am-InGaZnO₄, Ga atom (bonded to 4 O; 2.98 Å from the defect) at an O vacancy holding one H (charge -1; as H on metal; the missing O was bonded to 2 In and 2 Zn; nearest metals Zn at 1.8 Å, Zn at 2.0 Å, In at 2.1 Å, In at 2.6 Å and Zn at 3.8 Å) | HSE06 on r2SCAN geometries (remark: such values missed their lab check; a learned potential made the glass; it may ionize in a larger cell; metals trap two of the electrons, and in HSE06 such forms are almost never as stable as charge +1) | gallium-71 quadrupolar coupling C_Q: -21.5 MHz
a single Hf adatom at a close-packed step of fcc Co(100) | transition-state theory on r2SCAN+rVV10 with RPBE's prefactor (remark: this method missed its lab check on barriers; the adatom is metastable, as it's lower once it enters or rearranges the surface; only a scale, as the barrier is under 3 kT) | per-path rate constant for hopping along the foot of the step at 400 °C: 6.5e+10 s⁻¹
water-induced splitting of the Si–N linkage of SiF₃-N(SiH₃)₂ (a molecular model of silicon nitride) in aqueous media, associative mechanism, in pure water, 2 extra water molecules treated explicitly | ωB97M-V/SMD//B3LYP-D4 (remark: this method missed its lab check; ωB97M-V's Si-N barriers are far below those from measured etch rates) | ΔG‡ at 25 °C (maximum rise in G from the reactants or any prior minimum): 40.9 kJ/mol | log10 of the per-bond transition state theory rate in s⁻¹ at 25 °C in pure H2O: 5.6
Ti-O bond breaking by HCl(aq) in TiO₂ modeled as a Ti(OH)F₂-OTi(OH)₃ cluster, reactants plus 3 explicit H2O, preformed etchant complex conc. 1 M, incoming group attaches to the metal first | ωB97M-V/C-PCM//B3LYP-D4 (remark: this method missed its lab check; includes the metal's uptake of water; the metal may hold too few waters; forms with a further bridge, which can be much lower, were left out) | ΔGRC relative to isolated reactants (T = 25 °C): -50.4 kJ/mol | free energy at 25 °C of the intermediate with the bond unbroken and a new non-aqua ligand on the metal centre, relative to the isolated reactants: -37.9 kJ/mol | ΔG of TS2 vs. separated reactants (Ti–O cleavage, 25 °C): -18.7 kJ/mol | relative Gibbs energy of the post-reaction complex (25 °C, separated reactants as zero): -37.6 kJ/mol
clean (111) surface of aluminum, C atom (bonded to 3 H and N; one of 4 alike) of intact adsorbed Hf(NEtMe)4, θ = 0.69 nm⁻² | PBEsol ΔSCF on r2SCAN+rVV10 geometries (remark: not checked against measurements) | core-level C 1s binding-energy shift (relative to C bonded to 3 H and N in gaseous Hf(NEtMe)4, a mean over 4 such atoms, after adding the adsorbate-free surface's work function): -0.93 eV
argutite (germanium oxide), (Ga_Ge + Si_Ge) complex, charge state -1 | r2SCAN (remark: such values missed their lab check) | ΔEB(O 1s) relative to the perfect crystal (initial state, mean of 2 atoms 1.2 Å from the defect centre): -0.95 eV | ΔEB(O 1s) relative to the perfect crystal (initial state, mean of 2 atoms 2.3 Å from the defect centre): -0.44 eV | ΔEB(O 1s) relative to the perfect crystal (initial state, mean of 2 atoms 2.4 Å from the defect centre): -0.67 eV | ΔEB(O 1s) relative to the perfect crystal (initial state, mean of 2 atoms 3.0 Å from the defect centre): -0.36 eV | ΔEB(O 1s) relative to the perfect crystal (initial state, mean of 2 atoms 3.2 Å from the defect centre): -0.85 eV | ΔEB(O 1s) relative to the perfect crystal (initial state, mean of 2 atoms 3.6 Å from the defect centre): -0.24 eV
amorphous InGaO_x (In/Ga = 1/1), O atom (bonded to 2 In and 1 Ga; 3.15 Å from the defect) at interstitial H (charge -1; as a hydroxyl; nearest metals Ga at 2.6 Å, In at 2.6 Å, In at 2.6 Å, Ga at 3.1 Å and In at 3.2 Å) | HSE06 on r2SCAN geometries (remark: such values missed their lab check; a learned potential made the glass; it may ionize in a larger cell; metals trap two of the electrons, and in HSE06 such forms are almost never as stable as charge +1; includes a lasting rearrangement of the glass) | C_Q(¹⁷O): 3.48 MHz
Si(110) surface with each topmost Si atom bonded to one H atom, etch step Cl2(g) → Cl (on the site's neighbour Si) + Cl (on the site's own Si), with the surface's Si-Si parted (the first reaction of Cl2 near the Si-Si back bond of (*Si)(*SiH)2SiH), 1.25 nm² supercell | RPBE//r2SCAN+rVV10 (remark: not checked against measurements) | energy change on adsorption of the intact reactant (negative if bound): 0.05 eV | ΔE (separated reactants → product): -1.55 eV
amorphous In-Ga-Zn oxide (In:Ga:Zn = 2:1:3), O atom (bonded to 2 Ga and 1 Zn; 3.94 Å from the defect) at an O vacancy holding one H (charge -1; as H on metal; the missing O was bonded to 1 Ga and 3 Zn; nearest metals Ga at 1.8 Å, Zn at 1.9 Å, Zn at 2.5 Å, Zn at 2.9 Å and Zn at 3.3 Å) | HSE06 on r2SCAN geometries (remark: such values missed their lab check; a learned potential made the glass; it may ionize in a larger cell; metals trap two of the electrons, and in HSE06 such forms are almost never as stable as charge +1) | C_Q(¹⁷O): 4.83 MHz
gas-phase silylation reaction MoOF₄ + SiH₂Cl₂ → MoO(SiHCl₂)F₃ + HF | CCSD(T)//ωB97X-D3(BJ) (ωB97X-V for some structures) (remark: not checked against measurements; its basis overbinds saddles with such heavy atoms, so the barrier is probably too low) | ΔH‡ (298 K, singlet path, vs. separated reactants): 193.0 kJ/mol
monoclinic zirconium oxide [#14], Au_Zr, net spin moment: 0 μB for charge +1, 1 μB for charge 0 | HISS (remark: one charge is never the lowest (negative U); the carrier changes its orbital on the way; one vibration describes it poorly; the host also self-traps holes; from an extrapolated curve; such barriers missed their lab check, and real ones can be far lower) | activation barrier for capture of a hole at charge 0, Marcus model: 0.15 eV
α-cristobalite SiO2(101) with 4.9 single silanols per nm², band of the O-H stretch of hydrogen-bonded OH bonded to Ge (mixed with the O-H stretch of hydrogen-bonded OH bonded to Si; the lower in wavenumber of 2 such; one mode per cell) at the reacting site before the step Ge-O-H* + HfCl4 → Ge-O-HfCl3* + HCl (earlier: GeCl4 binds at O-H and loses Cl as HCl, then H2O replaces the grafted group's Cl with OH, releasing HCl (three times)), 1.6 nm² cell | rev-vdW-DF2 | mean length of the bonds involved in the stretch: 0.998 Å
an O vacancy with 2 N in place of 2 O beside it near the interface of amorphous SiO2 on amorphous InGaZnO4 (model 2), 1.3 Å into the amorphous InGaZnO4 from interface 2 | r2SCAN (remark: one site in one model; a lower structure may be missing; the defect moves or rebonds away from this site; includes a wider rearrangement of the stack; an unsure charge correction; not checked against measurements) | ΔE_pass vs. gas-phase N₂ and O₂ molecules, negative if exothermic, EF at the mid-gap of a-InGaZnO₄: 7.27 eV
added helium atom in amorphous TiN, energetically preferred site, mean of the cells | r2SCAN (remark: a learned potential made the glass) | r_min from He to the host: 2.21 Å | coordination number of He: 6.5
tetragonal (P42/nmc) phase of ZrO₂ doped with Eu on 6.25% of cation sites, with 1.56% of the O sites vacant for charge compensation, zero stress, one Zr₃₀Eu₂O₆₃ special quasirandom structure (SQS) | PBEsol (remark: the same calculation in r2SCAN+rVV10 missed its lab check) | energy relative to the polar orthorhombic Pca2_1 phase: -1.8 meV per formula unit
cobalt interstitial in amorphous TiSi₂O₆, charge state +2, averaged over the lowest-energy site in each cell | r2SCAN (remark: a learned potential made the glass) | atoms-in-molecules (AIM) charge on Co: 1.39 e | net magnetic moment (spin): 3 Bohr magnetons